zinc blende ZnS, substitutional Ge impurity at the Zn site; r²SCAN; Q$_{Bader}$(Ge), q = +2: 1.46 e; Q$_{Bader}$(Ge), q = +1: 1.08 e; Q$_{Bader}$(Ge), q = 0: 0.89 e
MgZn$_{7}$Se$_{8}$ (F$\bar{4}$3m), substitutional Ge impurity at the Se site, site 16e of an ordered alloy, 4 Zn neighbours, ⟨d⟩ = 2.47 Å; r²SCAN; Q$_{Bader}$(Ge), q = +4: 0.67 e; Q$_{Bader}$(Ge), q = 0: -0.33 e; Q$_{Bader}$(Ge), q = -2: -0.51 e